First-principles data

[PBEsol (partly with r2SCAN force constants) + T-matrix and Boltzmann transport] 4H-SiC in P63mc, Er on Si's site, 4H polytype, quasi-cubic (k) Si site, charge +1, 2 unpaired electrons, no free-carrier scattering, 1e20 defects/cm³ (remark: the same calculation in r2SCAN missed its lab check on dopants that give free carriers; leaves out scattering by the defect's spin or reorientation; rough, as its electronic state depends on the k-points; sensitive to a small gap between the defect's levels): mode-averaged phonon scattering rate at 2 THz due solely to defect-induced mass disorder = 3.2 ns⁻¹, mode-averaged phonon scattering rate at 3 THz due solely to defect-induced mass disorder = 36 ns⁻¹, mode-averaged phonon scattering rate at 4 THz due solely to defect-induced mass disorder = 500 ns⁻¹, mode-averaged phonon scattering rate at 6 THz due solely to defect-induced mass disorder = 120 ns⁻¹, mode-averaged phonon scattering rate at 8 THz due solely to defect-induced mass disorder = 60 ns⁻¹, mode-averaged phonon scattering rate at 12 THz due solely to defect-induced mass disorder = 67 ns⁻¹